formula, symmetry, system, method, remark, result
helium–osmium neutral-atom pair in isolation, -, "zero of energy at infinitely separated atoms, lowest electronic state obtained", scalar-relativistic r²SCAN, "not checked against measurements; lacks spin-orbit coupling, which matters here", E_int at R = 1.2 Å 6.355 eV; E_int at R = 1.3 Å 4.030 eV; E_int at R = 1.4 Å 2.701 eV; E_int at R = 1.5 Å 2.003 eV; E_int at R = 1.6 Å 1.653 eV; E_int at R = 1.8 Å 0.977 eV
gas-phase reaction SiH3(OiPr) → SiH2 + iPrOH, -, -, transition-state theory on r²SCAN-D4//PBE0-D3(BJ), not checked against measurements; the saddle lies below the separated products, log10[k∞(200 °C)/s⁻¹] -20.0; log10[k∞(300 °C)/s⁻¹] -14.1; log10[k∞(400 °C)/s⁻¹] -10.0
Al-terminated Al3Ti(110) with one Ti atom 1.3 Å below the surface replaced by B, -, structural relaxation displaces boron from the site, rev-vdW-DF2, "metastable, as a structure with a displaced host atom lies lower", height of B relative to the top atomic plane of the clean surface -2.30 Å; B off-centering distance 1.65 Å; distance from the boron atom to its nearest aluminum neighbor 2.08 Å; distance from the boron atom to its nearest titanium neighbor 2.21 Å; B Bader charge -2.47 e; maximum displacement of the host atoms 0.24 Å
β-Si3N4(0001) surface with 6.0 OH groups and 6.0 NH groups per nm², -, "etch step (*N)SiF3 + HF(g) → *NH + SiF4(g) (HF breaking the last Si-N back bond; once the site has reacted with 2 HF), lateral cell size: 1.50 nm²", r²SCAN+rVV10, "not checked against measurements; the reference surface relaxed to a lower form; the surface is metastable, as it has a lower form", adsorption energy of the pre-reaction complex (negative if exothermic) -0.68 eV; net energy change from isolated reactants to isolated products -0.74 eV; reaction energy before product desorption (relative to isolated reactants) -1.04 eV; energy required to desorb the volatile reaction product 0.31 eV
amorphous Al2O3 surface bearing 7.2 OH groups per nm², -, "reaction O-H* + Ru(EtCp)2 → O-Ru(EtCp)* + EtCpH (Ru(EtCp)2 = bis(ethylcyclopentadienyl)ruthenium) at a full inhibitor layer of ethanol (bound by EtOH + OH* → C2H5O* + H2O; 5.4 per nm²), 1.11 nm² periodic slab, gas held at 10 Pa", transition-state theory on r²SCAN+rVV10, "not checked against measurements; a higher saddle may lie on the way; from a constrained structure, not a true saddle; one patch of a glass that a learned potential made; the slab has a lower form; with estimated vibrations", "Arrhenius activation energy of the reaction from the adsorbed state at 250 °C 4.40 eV; log10 of the pre-exponential factor for the reaction from the adsorbed state in s⁻¹ at 250 °C 11.9; log10 k_fwd (k_fwd in s⁻¹, adsorbed reactant) at 250 °C -30.5; log10 of the reactive sticking probability at 250 °C -42.5"
cubic boron phosphide, -, Co substituting for B, HSE, less sure for a partly filled d or f shell; this method missed its lab check, E(+/0) - E_VBM 0.54 eV; E_CBM - E(+/0) 1.42 eV; E(0/-) - E_VBM 1.06 eV; E_CBM - E(0/-) 0.91 eV
methylated a-SiO2 (SiOCH model) with 2.8 Si-CH3 and 1.4 OH per nm², -, "MoOCl4 adsorbed, 1.45 nm² periodic slab model", transition-state theory on optB88-vdW//r²SCAN+rVV10, not checked against measurements; one patch of a glass that a learned potential made; the slab may have a lower form, "activation energy for molecular desorption from the Arrhenius equation at 250 °C 0.75 eV; 150 °C rate constant for desorption as the intact molecule, as log10(k/s⁻¹) 8.4; 250 °C rate constant for desorption as the intact molecule, as log10(k/s⁻¹) 10.2; 350 °C rate constant for desorption as the intact molecule, as log10(k/s⁻¹) 11.3; 450 °C rate constant for desorption as the intact molecule, as log10(k/s⁻¹) 12.1"
Ir (iridium), "Fm-3m, no. 225", "B–vacancy complex, boron uptake from B2H6 with H2 evolution, at a site bordered by 5 Ir, counting the cost of creating the vacancy", PBEsol on rescaled r²SCAN geometries, not checked against measurements, energy of solution ΔE_sol (ZPE not included) 1.71 eV; dissolution energy with r2SCAN zero-point correction 1.37 eV
the gas-phase dissociative electron attachment e⁻ + CF2Br2 → CFBr2⁻ + F, -, -, PBE0-D3(BJ)//ωB97X-D3(BJ), not checked against measurements, thermochemical reaction threshold ΔE(0 K) 2.52 eV
zinc-blende gallium(III) arsenide, "F-43m, no. 216", "As monovacancy, charge 0, spin 1/2, about Cs symmetry, nucleus: As with 4 Ga at 2.44 to 2.48 Å, 2.48 Å from the atom with the most spin, mean of 2 alike", HSE, "this charge is never the stable one; the sign means little, as η is near 1", eQV_zz/h at the ⁷⁵As nucleus 21.3 MHz; ηQ 0.90
the gas-phase dissociation SnH2(thf)⁺ (in loosely held pieces) → SnH(thf) + H⁺, -, thf: tetrahydrofuran, ωB97M-V//ωB97X-D3(BJ), not checked against measurements, ΔE of dissociation at 0 K 9.54 eV
lone copper adatom at an A step on Cu(111) whose edge has magnesium in every second site, -, -, r²SCAN+rVV10, "this method missed its lab check on metal adatoms; the added element's arrangement is assumed; one such structure, met by chance", "adsorption energy from the free atom, once it has entered or rearranged the surface -4.155 eV"